Simulation summary

Calculations on a hydrogen–titanium defect pair (H_i–Ti_Si) in 4H-SiC (space group P6_3mc) (4H polytype, charge -1, on the Si site with 4 C at 1.88 to 1.89 Å, atom: Ti with 1 H at 1.74 Å and 4 C at 2.02 to 2.09 Å, part of the defect) with r²SCAN ΔSCF (remark: such values missed their lab check, which had only other elements) yield a ΔEB(Ti 2p) relative to Ti_Si (q = 0) of -0.52 eV, a Ti 2p BE shift due to initial-state effects, relative to the Ti-on-Si defect at q = 0 of -0.52 eV and a final-state contribution to the Ti 2p core-level shift relative to Ti on the Si site in charge state 0 of 0.00 eV.
With LAK ΔSCF on r²SCAN geometries, we obtain for a Ti atom (bonded to 5 N at 2.05 to 2.12 Å; 2.3 Å from the defect's centre; in the electrode's outer plane) at an O vacancy (2.2 Å into the monoclinic HfO2(010) from the electrode's outer plane) in a stack of TiN(001)/m-HfO2(010)/TiN(001) stack (remark: atoms' shifts narrowly missed their lab check; one small model of the interface; the stack has a lower, rebuilt form) a Ti 2p CLS vs. the same atom with the defect absent of -0.16 eV.
With PBEsol ΔSCF on r²SCAN geometries, we obtain for a titanium–carbon defect pair (Ti_Si–C_Si) in β-Si3N4 (charge -2, atom: Ti with 4 N at 1.91 to 2.03 Å and 1 C at 2.19 Å, part of the defect) (remark: such values missed their lab check, which had only other elements; the ground state's spin is unsure) a ΔEB(Ti 2p) relative to Ti_Si (q = 0) of -1.90 eV.
With LAK ΔSCF on r²SCAN geometries, we obtain for a Ti atom (bonded to 1 H at 1.82 Å and 3 N at 2.05 to 2.11 Å; bonded to the added H; in the electrode's outer plane that the polarization points towards) at interstitial H (1.8 Å into the orthorhombic Hf0.5Zr0.5O2 from the electrode's outer plane that the polarization points towards) in a stack of orthorhombic Hf0.5Zr0.5O2 between TiN(111) electrodes (remark: atoms' shifts narrowly missed their lab check; one small model of the interface; the stack's own moments are left out) a Ti 2p CLS vs. the same atom with the defect absent of 0.20 eV.
With PBEsol ΔSCF on r²SCAN geometries, we obtain for a Ti atom (bonded to 1 O at 2.05 Å and 5 N at 2.08 to 2.15 Å; bonded to the added O; 4.2 Å into the electrode from the electrode's other outer plane) at interstitial O (2.4 Å into the electrode from the electrode's outer plane) in a stack of O-enriched TiN(001)/monoclinic ZrO2(010)/TiN(001) heterostructure (O excess of 5.5 nm⁻²) (remark: atoms' shifts narrowly missed their lab check; one small model of the interface; includes a wider rearrangement of the stack; atoms move off their sites) a Ti 2p CLS vs. the same atom with the defect absent of 0.09 eV, a Ti 2p core-level shift in the initial-state approximation, with respect to the same atom in the absence of the defect of 0.11 eV and a contribution of final-state screening to the titanium 2p XPS shift compared with the same atom without the defect of -0.02 eV.
Calculations on tantalum incorporated on the titanium sublattice (Ta_Ti) in rutile TiO2 (space group P4_2/mnm) (charge +1, atom: Ti with 6 O at 1.94 to 1.99 Å, 4.6 Å from the defect) with HSE06 ΔSCF on r²SCAN geometries (remark: such values missed their lab check, which had only other elements) yield a Ti 2p core-level binding energy shift from the defect-free crystal of -0.02 eV.
With HSE06 ΔSCF on r²SCAN geometries, we obtain for an oxygen–titanium defect pair (O_i–Ti_Zr) in baddeleyite (ZrO2) (charge +2, atom: Ti with 8 O at 1.92 to 2.24 Å, part of the defect) (remark: such values missed their lab check, which had only other elements) a ΔEB(Ti 2p) relative to Ti_Zr (q = 0) of 0.65 eV.
Calculations on a fluorine–titanium defect pair (F_i–Ti_Hf) in m-HfO2 (charge -1, atom: Ti with 7 O at 1.86 to 2.49 Å, part of the defect) with r²SCAN ΔSCF (remark: such values missed their lab check, which had only other elements) yield a ΔEB(Ti 2p) relative to Ti_Hf (q = 0) of -0.33 eV, a Ti 2p BE shift due to initial-state effects, relative to the Ti-on-Hf defect at q = 0 of -0.37 eV and a final-state contribution to the Ti 2p core-level shift relative to Ti on the Hf site in charge state 0 of 0.04 eV.